{"formula": "hexagonal Al3CoTi2", "sg": "P63/mmc, hexagonal", "xc": "r²SCAN", "absorption cross section per particle volume (C_abs/V) for a small sphere immersed in water, 400 to 700 nm [μm²/μm³]": 15, "absorption cross section per particle volume (C_abs/V) for a small sphere immersed in water, 700 to 1350 nm [μm²/μm³]": 4.3}
{"formula": "Hf3Pd4In2", "sg": "P-3m1", "xc": "r²SCAN", "L* value": 73, "a* value": 4, "color parameter b*": 3, "CIELAB chroma": 5}
{"formula": "tetragonal Cr2LaO8Pr", "sg": "I-4m2, tetragonal", "xc": "r²SCAN+U", "V/N [A^3/atom]": 15}
{"formula": "orthorhombic Fe3Ni2Pd", "sg": "Cmmm, orthorhombic", "xc": "r²SCAN", "ħω_p [eV]": 6.57, "rms electron group velocity at E_F [×10⁵ m/s]": 6.06, "ρλ [×10⁻¹⁶ Ω m²]": 8.36, "lowest free-carrier plasma energy [eV]": 6.43, "Drude plasma energy (maximum over directions) [eV]": 6.74, "ρλ product along the best axis [×10⁻¹⁶ Ω m²]": 7.78}
{"formula": "BaPt(AsO4)2", "sg": "P-3", "xc": "r²SCAN", "shear modulus G [GPa]": 36.0, "tensile modulus [GPa]": 89.4, "Poisson's coefficient ν": 0.24, "ρ [g/cm^3]": 6.02, "bulk modulus B [GPa]": 56.2, "universal elastic anisotropy (A_U)": 0.54}
{"formula": "YPd6Zn", "sg": "P4/mmm", "xc": "r²SCAN", "optical reflectivity R at 450 nm [%]": 57, "optical reflectivity R at 550 nm [%]": 52, "optical reflectivity R at 633 nm [%]": 47, "optical reflectivity R at 650 nm [%]": 48}
{"formula": "trigonal LaMgPt2Si2", "sg": "P-3m1, trigonal", "xc": "r²SCAN", "average interband dielectric loss factor ε″ over the 800–2500 nm band": 22}
{"formula": "monoclinic P2Se7", "sg": "P21/c, monoclinic", "xc": "r²SCAN+rVV10", "V/N [A^3/atom]": 28}
{"formula": "Ca2Ir2InGa3", "sg": "Cm", "xc": "r²SCAN", "N(E_F) with SOC [per eV per atom]": 0.50}
{"formula": "FeHC5O4", "sg": "C2/m", "xc": "r²SCAN", "m(Fe) [μB]": 3.44}
{"formula": "orthorhombic K2MoNa2O12W3", "sg": "Amm2, orthorhombic", "xc": "r²SCAN+U", "electronic density of states at the Fermi level N(E_F) [per eV per atom]": 0.059}
{"formula": "Tl4PaNp3O12", "sg": "R-3", "xc": "r²SCAN+U", "Pa 5f electron count per atom (filled states)": 1.5, "DOS-weighted average of E − E_VBM over occupied Pa 5f states [eV]": -2.47, "Np 6d electron count per atom (filled states)": 1.6, "DOS-weighted average of E − E_VBM over occupied Np 6d states [eV]": -4.20, "Np 5f electron count per atom (filled states)": 3.6, "DOS-weighted average of E − E_VBM over occupied Np 5f states [eV]": -1.64}